Calculated properties

1. antipolar orthorhombic (Pbca) ZrO2 with Zn on 3.12% of the cation sites and compensating vacancies on 1.56% of the O sites, clamped to the polar phase's (001) plane at 0% biaxial strain, in its own lowest orientation, one quasi-random Zr31ZnO63 cell: r2SCAN+rVV10 average Bader charge per Zn atom 1.37 e, average Bader charge per Zr atom 2.69 e, average Bader charge per O atom -1.34 e
2. amorphous InGaZnO_x (In/Ga/Zn molar ratio 2/1/3), O atom (bonded to 1 In and 3 Zn; 3.31 Å from the defect) at an O vacancy (charge 0; the missing O was bonded to 1 In, 1 Ga and 1 Zn; nearest metals Ga at 1.7 Å, Zn at 1.7 Å, In at 2.2 Å, In at 3.0 Å and Zn at 3.3 Å): HSE06 on r2SCAN geometries (remark: such values missed their lab check; a learned potential made the glass) NQCC C_Q for ¹⁷O -1.55 MHz
3. amorphous InGaZnO₄ with an amorphous HfO₂ overlayer, interstitial O (charge -2; 1.1 Å into the amorphous InGaZnO4 from the interface; nearest its centre are O at 0.0 Å, Zn at 2.0 Å and Hf at 2.1 Å) in a stack: PBEsol on HSE06 geometries (remark: atoms' shifts narrowly missed their lab check; one small model of the interface; includes a wider rearrangement of the stack; atoms move off their sites) defect-induced O 1s BE shift without final-state effects (one atom 2.9 Å from the defect center, higher signed value of the 2 site types there) -0.37 eV, defect-induced initial-state O 1s core-level shift for one atom 3.0 Å from the defect center -0.58 eV, defect-induced initial-state O 1s core-level shift for one atom 3.1 Å from the defect center -0.22 eV, defect-induced initial-state In 3d core-level shift for one atom 3.2 Å from the defect center -0.91 eV, defect-induced initial-state Ga 2p core-level shift for one atom 3.3 Å from the defect center -0.04 eV, initial-state O 1s core-electron binding energy shift (ΔCEBE) induced by the defect on one atom lying 3.3 Å from its centre, the lower in value of 2 classes at that radius -0.42 eV
4. cubic TiRu [Pm-3m, #221], Mn solute, rich limits set by the pure elements or spontaneous vacancies, ignoring other compounds: PBEsol on r2SCAN geometries (remark: the same calculation in r2SCAN missed its lab check; this route is in doubt) equilibrium activation energy for diffusion by the Ru vacancy mechanism, relative to its most stable site (Ru-rich limit) 7.30 eV, equilibrium activation energy for diffusion by the Ru vacancy mechanism, relative to its most stable site (Ti-rich limit) 5.40 eV
5. gaseous Ta(NtBu)Cl3, name: (tert-butylimido)trichlorotantalum: G0W0@ωB97X-D3(BJ)//ωB97X-D3(BJ) (remark: not checked against measurements) vertical ionization energy from occupied level 7 (counted from the HOMO, degenerate levels as one) 13.4 eV, vertical ionization energy from occupied level 8 (counted from the HOMO, degenerate levels as one) 13.4 eV, vertical ionization energy from occupied level 9 (counted from the HOMO, degenerate levels as one) 14.0 eV, vertical ionization energy from occupied level 10 (counted from the HOMO, degenerate levels as one) 14.2 eV, vertical ionization energy from occupied level 11 (counted from the HOMO, degenerate levels as one) 15.5 eV, vertical ionization energy from occupied level 12 (counted from the HOMO, degenerate levels as one) 15.9 eV
6. Ni(tmeda) adsorbed on Si-terminated NiSi2(111) precovered with 5.2 Cl per nm², 1.15 nm² cell, tmeda: tetramethylethylenediamine: r2SCAN+rVV10//rev-vdW-DF2 (remark: the same calculation in rev-vdW-DF2 missed its lab check on clean surfaces) E_f (vs. Ni(s), CH₄(g), NH₃(g), H₂(g)) 4.31 eV, ΔΔE_ads vs. clean surface (positive = weaker binding) -0.07 eV
7. Ge(100)-(2×1) with the dangling bond of every dimer atom saturated by one H, Si atom (in SiH3; bonded to 3 H, and to Ge of the surface) of the adsorbed product of the step Ge-H* + SiH3(NiPr2) → Ge-SiH3* + HNiPr2, coverage 0.78 per nm²: r2SCAN ΔSCF on r2SCAN+rVV10 geometries (remark: its lab check passed, but had no case like this; the product may have lower forms) binding energy E_b of the silicon 2p3/2 level with respect to the vacuum level of the surface without adsorbates (calibrated to one measured line) 104.75 eV
8. solid Fe(C11H11ClSi) (C11H11ClSi has SMILES C[Si](Cl)(c1ccc[cH-]1)c1ccc[cH-]1), molecular crystal, space group Cc, 2 formula units per primitive cell: PBE0-D4//rev-vdW-DF2 (remark: the same calculation in rev-vdW-DF2 missed its lab check on differences between like compounds; melting and decomposition are ignored; this method overstates metal-organics' vapor pressures, on average over tenfold) log10 VP (Pa, 25 °C) -0.1, log10 VP (Pa, 50 °C) 1.1, log10 VP (Pa, 100 °C) 3.0, log10 VP (Pa, 150 °C) 4.4, equilibrium sublimation temperature at p = 1 Torr 349 K
9. Al_Si near the SiO₂/Al₀.₂₅Ga₀.₇₅N polar-face interfaces, 5.7 Å into the amorphous SiO2 from interface 2, the N face, (000-1), of Al0.25Ga0.75N against SiO2, at a site bonded to 4 O: r2SCAN meta-GGA (remark: one site in one model; the same calculation in HSE06 missed its lab check) U_eff (q = 0) 0.89 eV
10. tetragonal Al₃Ru₂ [I4/mmm, #139], vacancy-mediated chromium diffusion, on Al's site, paired with a vacancy of Al: PBEsol on r2SCAN geometries (remark: the same calculation in r2SCAN missed its lab check; an upper bound) E_a for diffusion at constant c_v 0.60 eV
11. wurtzite AlN, complex formed by a boron-for-aluminum substitution and a boron-for-aluminum substitution, charge +1, spin 1/2, about C1 symmetry, nucleus: Al with 4 N at 1.87 to 1.94 Å, 1.94 Å from the atom with the most spin: HSE06 hybrid DFT (remark: the isotropic part lacks core polarization) smallest-magnitude principal value of the ²⁷Al hyperfine tensor -25.6 MHz, aluminum-27 A-tensor principal value ranked second by magnitude -27.8 MHz, principal ²⁷Al hyperfine coupling of largest magnitude -28.3 MHz
12. wurtzite GaN [P6₃mc, #186], chlorine interstitial, charge +1, no free-carrier scattering, averaged over directions: HSE06 (partly with r2SCAN force constants) + T-matrix and Boltzmann transport (remark: the same calculation in r2SCAN missed its lab check on dopants that give free carriers; the defect's scattering is probably a little low; rough, as a distortion around the defect is nearly unstable) lattice thermal conductivity (LTC) with 1 × 10^17 defects/cm^3 at T = 300 K 235 W m-1 K-1, phonon thermal conductivity at 300 K and a defect density of 1 × 10¹⁸ cm⁻³ 217 W m-1 K-1, κ_ph (T = 300 K, n_def = 1 × 10¹⁹ cm⁻³) 158 W m-1 K-1, lattice thermal conductivity κ_L (300 K, 1e20 defects/cm³) 59.9 W m-1 K-1, κ_lat(300 K) at a defect concentration of 1×10²¹ cm⁻³ 13.4 W m-1 K-1